DFT results

Formula, Space group, Theory, Result
Bi2NbHf, "P4/nmm, no. 129", r2SCAN+D4, calculated density 10.96 g/cm3; formation energy with respect to competing phases -13 meV/atom; N(EF) 0.32 per eV per atom
Sn4Zn4K7Cs3Te17, "R3m, no. 160", r2SCAN+rVV10, calculated density 4.26 g/cm3; formation energy with respect to competing phases 26 meV/atom; E_coh per atom 2.86 eV atom⁻¹